{"compound": "Al4GaPAs4", "space_group": "P1", "system": "Sb_As (site 4 of 4), 1 in 12", "method": "PBEsol", "calculated width of the largest electronic gap close to E_F [eV]": 1.242, "calculated E_gap (HOMO-LUMO) [eV]": 1.242}
{"compound": "L12 TaRh3", "space_group": "Pm-3m", "system": "(111) surface, 11.1 Å film", "method": "optPBE-vdW", "WF [eV]": 5.14}
{"compound": "MgCu4P2", "system": "(001) film, about 9 Å thick (on the ordered crystal's own axes), with Ca for the outermost Mg", "method": "r2SCAN", "WF [eV]": 4.19}
{"compound": "Hg2MgSe3(010) surface", "space_group": "Imm2", "system": "12.9 Å film", "method": "LDA", "ionization potential [eV]": 5.80}
{"compound": "NbAlO4", "space_group": "I41md", "system": "Hg_Al, 1 in 6", "method": "SOGGA", "remark": "doubtful: it includes the strain energy of another functional's geometry", "substitution energy E_sub [eV]": 8.82}
{"compound": "WPO5", "space_group": "C2/c", "method": "HSE06", "density of electronic states g(E) within roughly 0.4 eV on either side of the Fermi level [states/eV per atom]": 0.271}
{"compound": "Hf3Sc2N4", "space_group": "P-3m1", "system": "W_Hf (3-fold site), 1 in 12", "method": "BEEF-vdW", "density of electronic states g(E) within roughly 0.4 eV on either side of the Fermi level [states/eV per atom]": 0.284}
{"compound": "In2Ag2SiS6", "space_group": "Cc", "system": "Ga_Si, 1 in 4", "method": "r2SCAN", "cell parameter a [Å]": 12.35, "b [Å]": 7.142, "unit-cell edge length c [Å]": 12.27, "avg. dopant–NN distance (4 neighbors) [Å]": 2.250, "relative change in mean atomic volume [%]": 0.079}
{"compound": "ordered In0.875Al0.125P", "space_group": "Fmm2", "system": "neutral P_i, 32-atom cell, from the pure elements", "method": "MACE-MPA-0+D3(BJ) (machine-learned potential)", "E_f [eV]": 2.53}
{"compound": "Cu2Sb-type AlMnGe", "space_group": "P4/nmm", "system": "neutral V_Mn, 24-atom cell, from the pure elements", "method": "PBEsol", "E_f [eV]": 0.83}
{"compound": "PbGe4Se2Te3", "space_group": "Cm", "method": "HSE06", "calculated bandgap [eV]": 0.81}
{"compound": "Al1 Nb1 Ru2", "space_group": "Fm-3m", "system": "Bi replacing Al, 1 out of 8", "method": "HSE06", "substitution energy E_sub [eV]": 4.57}